Computed values

Formula; Symmetry; Method; Remark; ΔH_f [eV atom⁻¹]
Co3BeTa2; R-3m; GGA-PBEsol; -; -0.32
Au4Al2Sn3BiSb2; I-42m; LDA; -; -0.05
YLuO3; R32; optB88-vdW; doubtful: it includes the strain energy of another functional's geometry; -3.87
AlPtW; P4/nmm; LDA; -; -0.35
SrMgCu2Cd2; P-3m1; r²SCAN; -; -0.12
Mo2PtSnS8; P-6m2; HSE06+D3(BJ); -; -0.47
K5H4F; R-3m; GGA-PBEsol; -; -0.72
vanadium ditelluride; P-3m1; r2SCAN+rVV10; -; -0.43